Simulation summary

Calculations on a Zn atom (with a share of the trapped electrons; neighbours O at 1.95, 1.97 and 1.99 Å; nearest metal Ga at 2.44 Å; 1.52 Å from the defect) at an O vacancy (charge 0; the missing O was bonded to 2 Ga and 1 Zn; nearest metals Zn at 1.5 Å, Ga at 1.5 Å, Ga at 2.6 Å, In at 3.3 Å and In at 3.8 Å) in amorphous InGaZnO4 with a low mass density of 5.24 g cm⁻³ with HSE06 ΔSCF on r²SCAN geometries (remark: not checked against measurements; a learned potential made the glass; includes a lasting rearrangement of the glass) yield a core-level Zn 2p binding-energy shift (relative to its element's mean in the defect-free film) of -0.54 eV.